Task: estimate the r²SCAN result for B$_{9}$C$_{2}$N$_{9}$ in R3m.
Answer: magnetic moment per atom 0.00 Bohr magnetons per atom

Q: What does r²SCAN give for magnesium cobalt phosphide (Mg$_{4}$Co$_{7}$P$_{6}$) in Im$\bar{3}$m?
A: The magnetic moment per atom is 0.00 Bohr magnetons per atom.

Task: estimate the r2SCAN+U result for LiVO3 in Pbcn.
Answer: magnetic moment per atom 0.00 Bohr magnetons per atom

Task: estimate the r²SCAN result for lithium hafnium nitride (Li$_{2}$Hf$_{3}$N$_{4}$) in P6$_{3}$mc.
Answer: magnetic moment per atom 0.00 Bohr magnetons per atom

Task: estimate the r2SCAN+rVV10 result for CuBS$_{2}$ in Cmc2$_{1}$.
Answer: magnetic moment per atom 0.00 Bohr magnetons per atom

Q: What does r²SCAN give for calcium silver cadmium arsenide (Ca$_{2}$AgCd$_{3}$As$_{4}$) in P$\bar{6}$m2?
A: The magnetic moment per atom is 0.00 Bohr magnetons per atom.

Q: What does r²SCAN give for Mg4HgS5 in I-4?
A: The magnetic moment per atom is 0.00 Bohr magnetons per atom.

Task: estimate the r2SCAN+rVV10 result for Al7As5S3 in Pmc21.
Answer: magnetic moment per atom 0.00 Bohr magnetons per atom

Q: What does r2SCAN+rVV10 give for cesium titanium telluride (Cs$_{2}$TiTe$_{3}$) in Cmcm?
A: The magnetic moment per atom is 0.00 Bohr magnetons per atom.

Q: What does r2SCAN+U give for Li2Al2VO5 in C2/m?
A: The magnetic moment per atom is 0.00 Bohr magnetons per atom.

Q: What does r2SCAN+rVV10 give for protactinium chloride (PaCl$_{5}$) in C2/c?
A: The magnetic moment per atom is 0.00 Bohr magnetons per atom.

Task: estimate the r2SCAN+rVV10 result for KLiAgSbS$_{4}$ in P$\bar{4}$2$_{1}$m.
Answer: magnetic moment per atom 0.00 Bohr magnetons per atom

Task: estimate the r2SCAN+rVV10 result for LiCaYMg3N4 in P3m1.
Answer: magnetic moment per atom 0.00 Bohr magnetons per atom

Task: estimate the r2SCAN+rVV10 result for Ca$_{4}$GeTe$_{2}$ in I$\bar{4}$2d.
Answer: magnetic moment per atom 0.00 Bohr magnetons per atom

Task: estimate the r2SCANh result for cobalt vanadium oxide (CoVO$_{4}$) in Cmcm.
Answer: magnetic moment per atom 0.00 Bohr magnetons per atom

Q: What does r²SCAN give for titanium oxide (Ti$_{4}$O$_{5}$) in Im$\bar{3}$m?
A: The magnetic moment per atom is 0.00 Bohr magnetons per atom.

Q: What does r²SCAN give for Co$_{3}$Ge$_{2}$As in Pnma?
A: The magnetic moment per atom is 0.06 Bohr magnetons per atom.

Task: estimate the r²SCAN result for the Sc-Pt-Sn compound ScPtSn in F$\bar{4}$3m.
Answer: magnetic moment per atom 0.00 Bohr magnetons per atom

Q: What does r2SCAN+U give for manganese titanium oxide (MnTi$_{3}$O$_{8}$) in C2/m (remark: the magnetic order is undecided)?
A: The magnetic moment per atom is 0.25 Bohr magnetons per atom.

Q: What does r²SCAN give for Zr$_{2}$BN in Cmcm?
A: The magnetic moment per atom is 0.00 Bohr magnetons per atom.

Q: What does r²SCAN give for nickel gallium silicide (Ni$_{2}$GaSi) in P4/mmm?
A: The magnetic moment per atom is 0.00 Bohr magnetons per atom.

Task: estimate the r²SCAN result for Na$_{2}$ZnP$_{2}$O$_{7}$ in P4$_{2}$/mnm.
Answer: magnetic moment per atom 0.00 Bohr magnetons per atom

Task: estimate the r2SCAN+rVV10 result for B2AsP in P3m1.
Answer: magnetic moment per atom 0.00 Bohr magnetons per atom

Task: estimate the r²SCAN result for tin technetium bromide (SnTc$_{2}$Br$_{6}$) in P3.
Answer: magnetic moment per atom 0.00 Bohr magnetons per atom

Q: What does HSE give for Cu$_{3}$POSe$_{3}$ in Cm?
A: The magnetic moment per atom is 0.00 Bohr magnetons per atom.

Q: What does r2SCAN+rVV10 give for RhPdBi2 in P-3m1?
A: The magnetic moment per atom is 0.00 Bohr magnetons per atom.

Q: What does r²SCAN give for KTlLa$_{4}$O$_{4}$Te$_{3}$ in I4mm?
A: The magnetic moment per atom is 0.00 Bohr magnetons per atom.

Q: What does r²SCAN give for palladium chromium oxide (PdCr$_{2}$O$_{6}$) in P4$_{2}$/mnm?
A: The magnetic moment per atom is 0.00 Bohr magnetons per atom.

Q: What does r²SCAN give for titanium gold nitride (Ti$_{2}$Au$_{2}$N) in P$\bar{3}$m1 (remark: the magnetic order is undecided)?
A: The magnetic moment per atom is 0.05 Bohr magnetons per atom.

Q: What does r²SCAN give for Ti4WGe5Sb5 in P4/n?
A: The magnetic moment per atom is 0.00 Bohr magnetons per atom.

Q: What does r2SCAN+rVV10 give for tantalum tungsten molybdenum oxide (Ta$_{2}$WMo$_{2}$O$_{14}$) in P$\bar{1}$?
A: The magnetic moment per atom is 0.00 Bohr magnetons per atom.

Q: What does r²SCAN give for BiTa3O9 in Pnma?
A: The magnetic moment per atom is 0.00 Bohr magnetons per atom.